Calculated properties

one H2 molecule on free-standing monolayer 1H-MoS2 with a vacancy of one Mo and three of its S neighbours (cut from the upper face); r²SCAN+rVV10 (remark: r2SCAN+rVV10 missed its lab check on the few such cases measured; the defect has reconstructed, with an atom moved to another site; one such state, which may not be the lowest); energy relative to the free gas when chemisorbed: 0.191 eV
one H2 molecule on free-standing graphene with a divacancy rebuilt as three pentagons and three heptagons; RPBE-D3(0) on r²SCAN+rVV10 geometries (remark: r2SCAN+rVV10 missed its lab check on the few such cases measured; one such state, which may not be the lowest); relative energy of the dissociated chemisorbed state (free-gas reference): -0.16 eV
single NH3 on free-standing 1L h-BN (one molecule) with a 13-atom vacancy of the three hexagons about one B, each of the 9 rim atoms bonded to one H; HSE06-D3(BJ) on r²SCAN+rVV10 geometries (remark: r2SCAN+rVV10 missed its lab check on the few such cases measured; partly strain, at r2SCAN+rVV10's lattice constant; only a gas that has settled in a well meets a barrier); energy of the penetration transition state with respect to the free gas: -0.252 eV
one Ar atom on free-standing pristine monolayer 1H-WSe2; HSE06-D3(BJ) on r²SCAN+rVV10 geometries (remark: r2SCAN+rVV10 missed its lab check on the few such cases measured; bonds of the sheet break open; new bonds form within the sheet); adsorption energy in the well inside the pore (vs. free gas, negative if bound): 9.82 eV
one Xe atom on free-standing monolayer h-BN with a 16-atom hole (four rings, fused as in pyrene) whose 10 rim atoms each carry one H, inequivalent top and bottom sides of the relaxed defect, top assigned to one of them by convention; RPBE-D3(0) on r²SCAN+rVV10 geometries (remark: r2SCAN+rVV10 missed its lab check on the few such cases measured; partly strain, at r2SCAN+rVV10's lattice constant; only a gas that has settled in a well meets a barrier); energy of the penetration transition state with respect to the free gas: -0.116 eV